Calculated properties

r²SCAN+rVV10 with HSE06 band edges run on P-31m CdAs2O6(10-12) on I4/mmm Ba2ZrS4(001) finished: valence band offset ΔEv (positive if lower in the substrate) = -1.93 eV, conduction band offset ΔEc (positive if lower in the substrate) = 0.93 eV
r²SCAN+rVV10 with HSE06 band edges run on LaRh(010)/NaHF2(01-12) stack (remark: this method failed a lab check: a barrier's change between two metals on one substrate) finished: electron Schottky barrier = 1.42 eV, hole Schottky barrier = 8.00 eV
r²SCAN with HSE06 band edges run on film of YIr on SiGe(110) (remark: this method failed its lab check) finished: electron Schottky barrier = 0.84 eV, hole Schottky barrier = 0.20 eV
HSE06 run on F-43m AlP(110) on I-42d CuGaS2(110) (remark: this method missed its lab check) finished: conduction band offset ΔEc (positive if lower in the substrate) = -0.02 eV
r²SCAN+rVV10 run on Sc(0001)/rock salt-structured TiC(110) finished: interfacial distance = 1.80 Å
r²SCAN with HSE06 band edges run on film of TaRh3 on InAlP2(001) (remark: this method failed its lab check) finished: electron Schottky barrier = 0.86 eV, hole Schottky barrier = 1.37 eV
r²SCAN+rVV10 with HSE06 band edges run on Ru(10-11)/trigonal SiO2(10-10) stack (remark: this method failed a lab check: a barrier's change between two metals on one substrate) finished: electron Schottky barrier = 3.70 eV, hole Schottky barrier = 4.16 eV
r²SCAN+rVV10 run on Y2SiO5(10-1) with a Fe3Si(111) overlayer finished: shortest distance across the interface = 1.88 Å, interface dipole = -0.08 eV
a dielectric-dependent hybrid + SOC run on PbZrO3/SrHf0.5Sn0.5O3 on SrZrO3(001) (remark: this method failed a lab check: barrier for electrons) finished: conduction band offset ΔEc (positive if lower in the first layer) = 1.541 eV
r²SCAN+rVV10 with HSE06 band edges run on ZrSiSe(001)/Ca2Si(100) stack (remark: this method failed a lab check: a barrier's change between two metals on one substrate) finished: electron Schottky barrier = 0.83 eV, hole Schottky barrier = -0.16 eV
r²SCAN+rVV10 with HSE06 band edges run on CeO2(110)/Sc2S3(001) finished: valence band offset ΔEv (positive if lower in the substrate) = -1.81 eV, conduction band offset ΔEc (positive if lower in the substrate) = -0.26 eV
r²SCAN+rVV10 run on Cu2ZnGeS4(001) with a Ta5N6(10-10) overlayer finished: shortest distance across the interface = 2.03 Å, interface dipole = -0.47 eV
r²SCAN with HSE06 band edges run on film of NiAs2 on 3C-SiC(110) (remark: this method failed its lab check) finished: electron Schottky barrier = 0.57 eV, hole Schottky barrier = 1.65 eV
r²SCAN+rVV10 run on R-3m GeSb2Te4(0001) on P63/mmc Na3P(0001) finished: work per unit area to separate the interface into two free surfaces = 0.44 J/m2, shortest distance across the interface = 3.17 Å, interface dipole = 1.57 eV
r²SCAN with HSE06 band edges run on film of NiAs on CdTe(001) (remark: this method failed a lab check: a barrier's change between two contacts on one III–V crystal; this method failed a lab check: a barrier's change between two nitrides or other such compounds on Si or Ge) finished: electron Schottky barrier = 0.39 eV, hole Schottky barrier = 0.85 eV
HSE06 + SOC run on In0.625Al0.375P/InP on InP(110) finished: conduction band offset ΔEc (positive if lower in the first layer) = -0.319 eV, valence band offset ΔEv (positive if lower in the second layer) = -0.069 eV, theoretical energy gap of the first layer = 1.772 eV, theoretical energy gap of the second layer = 1.384 eV